First-principles data

compound; case; method; remark; log10 of the rate constant in s⁻¹ from the adsorbed state at 800 °C
H-covered Si(001)-2×1, strained by −1.5% in its plane; "reaction Si2H6(g) + H* → SiH3* + SiH4(g) (exchange with a surface group; the molecule's Si atom gives one of its own H atoms to the leaving group, and takes the surface's) at a surface Si atom, 2.29 nm² cell"; transition-state theory on r2SCAN+rVV10; not checked against measurements; 4.2